Ca-La-Y-Co compound CaLa2YCo in P4/mmm, no. 123 | DFT (r2SCAN) | mean Bader basin volume (Ca): 22.8 Å³ | mean Bader basin volume (La): 35.8 Å³ | mean Bader basin volume (Y): 37.7 Å³ | mean Bader basin volume (Co): 31.7 Å³
MgAlF5 in P212121 | DFT (r2SCAN) | field gradient Vzz (Mg): -0.48 ×10²¹ V/m² | field gradient's asymmetry (Mg): 0.33 | quadrupole coupling size (Mg): 2.30 MHz | highest NQR line (Mg): 0.676 MHz | field gradient Vzz (Al): -1.17 ×10²¹ V/m² | field gradient's asymmetry (Al): 0.85